First-principles data

formula & space group & theory & remark & bulk modulus B0 [GPa] \\
\hline
zirconium vanadium silicide ZrV3Si4 & Pmm2 & PET-OMat-S (machine-learned potential) & doubtful: it relaxed to a cell whose proportions differ from the given one's by over 8% & 142 \\